Q: What does RPBE on r²SCAN+rVV10 geometries give for the Rh(111)/w-GaN(0001)/Rh(111) capacitor in short circuit (8-cation-plane slab, fcc Rh epitaxially strained to the slab, atomically abrupt contacts, no domain walls) (remark: the same calculation in HSE06 missed its lab check; in GaN, electron barriers came out too high and hole barriers too low)?
A: The electron barrier (interface that the polarization points away from) is 1.04 eV, the electron barrier (interface that the polarization points toward) is 1.21 eV, the hole barrier (interface that the polarization points away from) is 0.97 eV and the hole barrier (interface that the polarization points toward) is 0.80 eV.

Q: What does LDA on r²SCAN+rVV10 geometries give for the short-circuited CoAl(001)/wz-Al$_{0.67}$Sc$_{0.33}$N(0001)/CoAl(001) heterostructure with each electrode terminated by its Al plane (8 cation layers thick, ordered alloy with zigzag minority-cation chains, CsCl-type CoAl strained to match the film, abrupt interfaces, single domain) (remark: the same calculation in HSE06 missed its lab check; sensitive to spin)?
A: The electron barrier (interface that the polarization points away from) is 0.37 eV, the electron barrier (interface that the polarization points toward) is 1.16 eV, the hole barrier (interface that the polarization points away from) is 2.48 eV and the hole barrier (interface that the polarization points toward) is 1.69 eV.